Simulation summary

[r2SCAN] orthorhombic Sm₃ReO₇ (space group Amm2) (remark: 4f levels left out; 4f moments left out): linear pressure coefficient of E_g = -3.1 meV/GPa, calculated bandgap volume deformation potential α_V = 0.38 eV, calculated direct band gap deformation potential ∂E_g,dir/∂ln V = 0.74 eV, d ln M/d ln V = 0.31, bulk modulus −V(∂P/∂V) = 121 GPa
[r²SCAN+rVV10] monoclinic lead thiocyanate (Pb(SCN)₂) (space group C2/c): linear pressure coefficient of E_g = -52.4 meV/GPa, calculated bandgap volume deformation potential α_V = 1.58 eV, calculated direct band gap deformation potential ∂E_g,dir/∂ln V = 0.77 eV, bulk modulus −V(∂P/∂V) = 30.1 GPa
[r²SCAN+rVV10] monoclinic AsS₂ (space group C2/m): linear pressure coefficient of E_g = 18.6 meV/GPa, calculated bandgap volume deformation potential α_V = -0.43 eV, calculated direct band gap deformation potential ∂E_g,dir/∂ln V = 2.58 eV, bulk modulus −V(∂P/∂V) = 23.1 GPa
[r²SCAN+rVV10] triclinic AuSeO₃ (space group P1̄): linear pressure coefficient of E_g = -149 meV/GPa, calculated bandgap volume deformation potential α_V = 3.52 eV, calculated direct band gap deformation potential ∂E_g,dir/∂ln V = 3.02 eV, bulk modulus −V(∂P/∂V) = 23.6 GPa
[r²SCAN+rVV10] triclinic C₃H₁₉NNa₂O₁₂P₂ (space group P1̄): linear pressure coefficient of E_g = 137 meV/GPa, calculated bandgap volume deformation potential α_V = -4.97 eV, calculated direct band gap deformation potential ∂E_g,dir/∂ln V = -5.05 eV, bulk modulus −V(∂P/∂V) = 36.3 GPa
[r2SCAN] tetragonal BaAg₂F₄ (space group I4₁/a): linear pressure coefficient of E_g = -56.9 meV/GPa, calculated bandgap volume deformation potential α_V = 2.27 eV, calculated direct band gap deformation potential ∂E_g,dir/∂ln V = 2.27 eV, bulk modulus −V(∂P/∂V) = 39.9 GPa
[r²SCAN+U] CrSnO4 (space group P21/c): linear pressure coefficient of E_g = 5.2 meV/GPa, calculated bandgap volume deformation potential α_V = -1.14 eV, calculated direct band gap deformation potential ∂E_g,dir/∂ln V = -1.45 eV, d ln M/d ln V = 1.02, bulk modulus −V(∂P/∂V) = 220 GPa
[r2SCAN] orthorhombic Ba₂SrCrN₄ (space group Pmmn): linear pressure coefficient of E_g = 21.7 meV/GPa, calculated bandgap volume deformation potential α_V = -1.48 eV, calculated direct band gap deformation potential ∂E_g,dir/∂ln V = -1.51 eV, bulk modulus −V(∂P/∂V) = 68.2 GPa